orthorhombic MgTeMoO$_{6}$ [P2$_{1}$2$_{1}$2, No. 18], +3% biaxial (001) strain at constant perpendicular cell length / rev-vdW-DF2 / E$_{strain}$: 14.22 meV atom⁻¹ / average in-plane stress (tensile positive): 5.726 GPa
monoclinic Pb$_{2}$SiGe$_{2}$ [Cm, No. 8], +2% [100] uniaxial strain, lateral dimensions fixed / r²SCAN / E$_{strain}$: 2.954 meV atom⁻¹ / stress along the uniaxial loading direction (positive for tension): 1.763 GPa
epsilon-Cu$_{3}$Sn [Pmmn, No. 59], +3.6% shear deformation between [100] and [010] / SevenNet-0 (machine-learned potential) / E$_{strain}$: 1.470 meV atom⁻¹ / τ: 0.901 GPa
tetragonal CaIn$_{2}$Te$_{4}$ [I422, No. 97], -4.5% biaxial (001) strain at constant perpendicular cell length / PET-OMAD-S (machine-learned potential) / E$_{strain}$: 28.42 meV atom⁻¹ / average in-plane stress (tensile positive): -3.515 GPa
SrCu2GeS4 [P3221], +3% uniaxial strain along [11-20] / PBEsol / E$_{strain}$: 4.110 meV atom⁻¹ / stress along the uniaxial loading direction (positive for tension): 2.366 GPa
monoclinic LiCrO$_{2}$ (lithium chromium oxide) [C2/m, No. 12], biaxial ε$_{∥}$ = -1.5%, (001) plane / MACE-MPA-0 (machine-learned potential) (remark: doubtful) / E$_{strain}$: 4.892 meV atom⁻¹ / average in-plane stress (tensile positive): -5.837 GPa
HfZrTiNi4As3P [Pm], +2% biaxial strain in the (001) plane / MACE-MPA-0 (machine-learned potential) / E$_{strain}$: 8.050 meV atom⁻¹ / average in-plane stress (tensile positive): 4.057 GPa
rhombohedral SrBiFeNbO$_{6}$ [R3, No. 146], biaxial ε$_{∥}$ = -0.75%, (0001) plane / SevenNet-l3i5 (machine-learned potential) / E$_{strain}$: 1.005 meV atom⁻¹ / average in-plane stress (tensile positive): -1.560 GPa
orthorhombic Nb$_{5}$B$_{6}$ [Cmmm, No. 65], +0.5% strain applied along the [010] axis / CHGNet 0.3.0 (machine-learned potential) / E$_{strain}$: 0.148 meV atom⁻¹ / stress along the uniaxial loading direction (positive for tension): 0.839 GPa
trigonal Mg$_{3}$Cu$_{2}$Zn$_{2}$P$_{4}$ [P$\bar{3}$m1, No. 164], -1.6% strain applied along the [11$\bar{2}$0] axis / PET-MAD-S 1.6 (machine-learned potential) / E$_{strain}$: 1.645 meV atom⁻¹ / stress along the uniaxial loading direction (positive for tension): -2.058 GPa
Ti2Cu3 [I4/mmm], -0.5% biaxial strain in the (001) plane / SevenNet-l3i5 (machine-learned potential) / E$_{strain}$: 0.231 meV atom⁻¹ / average in-plane stress (tensile positive): -0.527 GPa
C8H9NSe [P-1], +1.5% biaxial strain in the (001) plane, other dimensions held / PET-OMat-S+D3(BJ) (machine-learned potential) (remark: doubtful: the cell isn't fully relaxed) / E$_{strain}$: 0.397 meV atom⁻¹ / average in-plane stress (tensile positive): 0.325 GPa
monoclinic SiO$_{2}$ (silica) [Cc, No. 9], +3% shear deformation between [010] and [001] / r²SCAN / E$_{strain}$: 1.188 meV atom⁻¹ / τ: 0.846 GPa
MgZnGa2Al2O8 [Imm2], -1% biaxial strain in the (001) plane / SevenNet-l3i5 (machine-learned potential) / E$_{strain}$: 1.428 meV atom⁻¹ / average in-plane stress (tensile positive): -2.254 GPa
Cu2HfSSe2 [C2/m], +2.4% uniaxial strain along [010] / BEEF-vdW / E$_{strain}$: 3.044 meV atom⁻¹ / stress along the uniaxial loading direction (positive for tension): 1.956 GPa
trigonal IrCu$_{4}$Ag [P3m1, No. 156], +1% strain applied along the [11$\bar{2}$0] axis / LDA / E$_{strain}$: 0.658 meV atom⁻¹ / stress along the uniaxial loading direction (positive for tension): 1.739 GPa